{"compound": "Sr₂Ge₄Sb₃As", "space_group": "Cm", "method": "DFT (r2SCAN)", "lowest optical phonon at the zone centre (negative if imaginary) [cm⁻¹]": 41.31}
{"compound": "RhPTe", "space_group": "P2₁3", "method": "LAK", "electron effective mass [electron masses]": 1.67}
{"compound": "Hf₃TiSe₅Te₃", "space_group": "P3m1", "method": "HISS+SOC", "calculated band gap [eV]": 0.0}
{"compound": "Cs₆OTe₂", "space_group": "Fm3̄m", "method": "hybrid DFT (HSE06)", "volume [Å³ per atom]": 44}
{"compound": "LiGaGeSeS₃", "space_group": "P1", "method": "r²SCAN+D3(BJ)-ATM", "remark": "doubtful: it includes the strain energy of another functional's geometry", "formation energy [eV per atom]": -0.9}
{"compound": "RbBe₄As₃", "space_group": "P4/mmm", "method": "GAM", "bulk modulus [GPa]": 44}
{"compound": "Mg₃Sb₂ (trimagnesium diantimonide)", "space_group": "P3̄m1", "system": "+1.5% uniaxial deformation along [0001]", "method": "DFT (PBEsol)", "remark": "without LO-TO splitting", "highest zone-center phonon [cm⁻¹]": 243}
{"compound": "antifluorite Be₂Si", "method": "DFT (r2SCAN)", "remark": "without LO-TO splitting", "highest zone-center phonon [cm⁻¹]": 453}